Calculated properties

Formula & Case & Theory & Remark & Result \\
\hline
interstitial oxygen close to the interface of o-Hf$_{0.5}$Zr$_{0.5}$O$_2$(100) with amorphous SiO$_2$ & d = 1.0 Å from interface 2 into a-SiO$_2$, bonding: 1 O (q = +2), 1 Hf + 1 Si (q = -2) & TASK & one site in one model; includes a wider rearrangement of the stack; the defect moves or rebonds away from this site; its depth differs with its charge; the same calculation in HSE06 missed its lab check & transition level above valence band of orthorhombic Hf0.5Zr0.5O2 (+2/-2) 2.12 eV \\
O vacancy close to the o-Hf$_{0.5}$Zr$_{0.5}$O$_2$(100)/a-Al$_2$O$_3$ heterointerface & 2.8 Å into orthorhombic Hf$_{0.5}$Zr$_{0.5}$O$_2$ from interface 2, site bonded to 2 Hf + 2 Zr & TASK & one site in one model; the same calculation in HSE06 missed its lab check & transition level above valence band of orthorhombic Hf0.5Zr0.5O2 (+2/+1) 3.37 eV; transition level above valence band of orthorhombic Hf0.5Zr0.5O2 (+1/0) 3.56 eV; transition level above valence band of orthorhombic Hf0.5Zr0.5O2 (0/-1) 4.78 eV; transition level above valence band of orthorhombic Hf0.5Zr0.5O2 (-1/-2) 5.08 eV \\